The (0 0 1) face of GaTa4B (space group P4/mcc) was studied in r²SCAN, where its E_surf equals 2.88 J/m^2.

Within r²SCAN, the (001) surface of KBa7W8O32 (space group I-4) is found to have an E_surf of 0.40 J/m^2.

The (2 0 -1) face of Cu3AsSe3S (space group Cm) was studied in r²SCAN, where its E_surf equals 0.31 J/m^2.

Within r²SCAN, the (2 0 1) face of Zr7LaSr8O24 (space group P-1) is found to have an E_surf of 1.11 J/m^2.

Within r²SCAN, the (120) surface of Mg3V2O8 (space group Cmce) is found to have an E_surf of 1.13 J/m^2.

The (1 0 0) face of Ga3Ru (space group P4_2/mnm) was studied in r²SCAN+rVV10, where its E_surf equals 1.79 J/m^2.

The (1 0 1) face of Ba6Rb2Sb5HO (space group I4/mcm) was studied in r²SCAN+rVV10 (remark: may be polar), where its E_surf equals 0.59 J/m^2.

Within r²SCAN+rVV10, the (1 1 -1) face of Ga9Ba19N9 (space group C2/m) is found to have an E_surf of 0.54 J/m^2.

Within r²SCAN, the (1 0 1) face of AlMn5 (space group P2/m) (remark: perhaps lowered by a distortion) is found to have an E_surf of 1.69 J/m^2.

The (1 1 0) face of Ga2BeGeN4 (space group I-42m) was studied in r²SCAN, where its E_surf equals 2.13 J/m^2.

The (11-20) face of CdMg5S6 (space group P31m) was studied in r²SCAN, where its E_surf equals 0.60 J/m^2.

Within LDA, the (11-21) face of Bi2FeZr6 (space group P-62m) (no spin) is found to have an E_surf of 1.60 J/m^2.

The (100) surface of CaGeO3 (space group P-1) was studied in r²SCAN, where its E_surf equals 0.63 J/m^2.

The (201) surface of GaCrO3 (space group C2/c) was studied in r²SCAN, where its E_surf equals 1.37 J/m^2.

The (100) surface of Hf3Pb (space group I4/mmm) was studied in r²SCAN, where its E_surf equals 1.56 J/m^2.

Within r²SCAN, the (1 0 2) face of RuNi3Si2 (space group Pmc2_1) (no spin) is found to have an E_surf of 2.07 J/m^2.

Within r²SCAN+rVV10, the (10-12) face of alpha-mercury sulfide is found to have an E_surf of 0.40 J/m^2.

The (20-21) face of HP-SnPtLa was studied in r²SCAN, where its E_surf equals 1.01 J/m^2.

Within r²SCAN+rVV10, the (1 1 1) face of Hg5Tl2Te8 (space group I-4m2) is found to have an E_surf of 0.34 J/m^2.

Within r²SCAN+rVV10, the (3 1 2) face of AlTh2 (space group I4/mcm) is found to have an E_surf of 1.48 J/m^2.

The (1 0 1) face of CoTbGe (space group Pnma) was studied in r²SCAN, where its E_surf equals 1.13 J/m^2.

The (2 1 0) face of Mn4NdSi2 (space group P4_2/mnm) was studied in r²SCAN, where its E_surf equals 1.65 J/m^2.

Within r²SCAN, the (1 1 2) face of Au2Sc (space group I4/mmm) is found to have an E_surf of 1.38 J/m^2.

Within r²SCAN, the (20-21) surface of Cr2AlC MAX phase (space group P63/mmc) is found to have an E_surf of 2.05 J/m^2.

Within r²SCAN, the (10-14) surface of GaAlO3 (space group R32) is found to have an E_surf of 1.68 J/m^2.

Within RPBE, the (0 1 0) face of Bi5InCd2 (space group Cm) is found to have an E_surf of 0.15 J/m^2.

Within r²SCAN, the (10-11) surface of NdNi6Ge4 (space group P-6m2) (no spin) is found to have an E_surf of 1.47 J/m^2.

The (100) surface of ZrOsSi (space group Pnma) was studied in r²SCAN, where its E_surf equals 2.44 J/m^2.

Within r²SCAN, the (1 0 1) face of Cr2Ti2C3 (space group C2/m) is found to have an E_surf of 2.22 J/m^2.

The (1 1 1) face of C15 Ir2Nd was studied in r²SCAN, where its E_surf equals 1.94 J/m^2.

The (1 1 0) face of PtNi4U (space group F-43m) was studied in r²SCAN, where its E_surf equals 2.18 J/m^2.

The (3 0 1) face of AgPd8 (space group I4/mmm) was studied in r²SCAN, where its E_surf equals 1.46 J/m^2.